DFT results

- Al (No. 225), Ga_Al at the (111) intrinsic stacking fault: RPBE on rescaled r²SCAN geometries (VASP) (remark: not checked against measurements) ΔE_seg (site adjacent to the fault plane, nearest position, negative = segregation favored) -0.033 eV
- bixbyite In2O3 (Ia-3), vacancy of O, charge +1, spin 1/2, about C1 symmetry, nucleus: O with 4 In at 2.15 to 2.28 Å, 2.15 Å from the atom with the most spin: r²SCAN on HSE06 geometries (remark: probably depends on the cell's size; the sign means little, as η is near 1) ¹⁷O quadrupole coupling constant -1.49 MHz
- BPSG dielectric containing three boron and two phosphorus atoms per 14 silicon atoms (represented by Si28B6P4O75), one H2 molecule, at one cell's bottleneck, in a ring of 5 Si, 1 B, 1 P and 7 O atoms, centred 2.1 Å from the nearest atom of the undisturbed glass, closest contact H to O 2.38 Å: rev-vdW-DF2 on r²SCAN+rVV10 geometries (remark: not checked against measurements; the glass is a bond-switching model) permeation barrier (highest point on the lowest-barrier path through the glass, relative to the free gas) 0.31 eV, bottleneck energy of the easiest diffusion path through the glass, relative to the most stable site 0.45 eV
- gaseous Te(iPr)F⁺, doublet, cation of: fluoro(isopropyl)tellurium: ωB97X-D3(BJ) E_ZPE 2.615 eV
- gaseous SnCl(NH2)2⁺, singlet, cation of: diamidochlorotin: ωB97X-D3(BJ) internuclear separation R(Sn–Cl) 2.230 Å, central atom–ligand distance d(Sn–N) 1.917 Å, Cl-Sn-N bond angle 118 degrees, angle subtended at Sn by two N atoms 124 degrees
- Ir(111) at a terrace loading of 1.0 O/nm², etch step *IrO + *O → IrO2(g) (the Ir is an adatom, and takes O from the terrace), 1.02 nm² cell: RPBE//r²SCAN+rVV10 (remark: not checked against measurements; a higher saddle may lie on the way) kinetic barrier 0.93 eV, ETS − E_products(ads) 0.43 eV
- PF3 adlayer on Si-terminated Mo3Si(110), 1.35 nm² cell: RPBE//rev-vdW-DF2 (remark: not checked against measurements) integral adsorption energy per adsorbate at 5.2 nm⁻² (negative if bound) -0.39 eV, integral adsorption energy per adsorbate at 5.9 nm⁻² (negative if bound) -0.21 eV
- InP (No. 216), As substituting for P at the (111) coherent twin boundary, a rotation twin, charge 0: PBEsol on rescaled r²SCAN geometries (VASP) (remark: not checked against measurements) ΔE_seg (site adjacent to the fault plane, nearest position, negative = segregation favored) 0.000 eV
- SiMe3(NHSiMe3) adsorbed on amorphous InGaZnO4 with 6.9 OH per nm², coverage 0.86 per nm², intact: rev-vdW-DF2//r²SCAN+rVV10 (remark: not checked against measurements; one small patch, and a learned potential made the glass; the surface is metastable, as it has a lower form) adsorbate binding energy Eb (more negative = stronger binding) -1.16 eV
- gas-phase dissociative ionization e⁻ + ZnH(SiMe3) → Zn(SiMe3)⁺ + H + 2 e⁻: B2GP-PLYP-D3(BJ)//ωB97X-D3(BJ) (remark: not checked against measurements) thermochemical threshold at 0 K 8.95 eV
- the gas-phase reaction SbEt3 + HF → SbEt2F + C2H6: CCSD(T)//PBE0-D3(BJ) (remark: not checked against measurements) 298 K reaction enthalpy -69.4 kJ/mol
- amorphous Ta2O5 surface bearing 4.7 OH groups per nm², reaction O-[C5H13O2Si]* + Hf(NMe2)4 → O-Hf(NMe2)3* + [C5H13O2Si]NMe2 (Hf(NMe2)4 = tetrakis(dimethylamido)hafnium) at a full inhibitor layer of trimethoxy(propyl)silane (bound by Si(nPr)(OMe)3 + H* → SiC5H13O2* + CH4O; 1.6 per nm²), 1.27 nm² cell: rev-vdW-DF2//r²SCAN+rVV10 (remark: not checked against measurements; an unconfirmed saddle; one patch of a glass that a learned potential made; the slab has a lower form) transition-state energy relative to the separated reactants 1.10 eV, reaction barrier from the adsorbed state 1.89 eV